Computed values

H* + WF₂* → HF* + WF* on Si-terminated tetragonal WSi₂(112) | harmonic transition-state theory on optB88-vdW//rev-vdW-DF2 (remark: the same calculation in rev-vdW-DF2 missed its lab check on barriers; the saddle is only one stage's, and another may be higher; DFT didn't follow the whole path) | log10 of the forward rate constant in s⁻¹ (200 °C, per site at unit coverages): -0.2 | log10 of the forward rate constant in s⁻¹ (300 °C, per site at unit coverages): 2.1 | log10 of the forward rate constant in s⁻¹ (400 °C, per site at unit coverages): 3.7 | log10 of the backward rate constant in s⁻¹ (300 °C, per site at unit coverages): 8.5
sulfur vacancy in free-standing single-layer 1T-HfS₂ | HSE06 | most stable charge with Fermi level in mid gap: 2 e | highest stable charge: 2 e | lowest stable charge: 0.00 e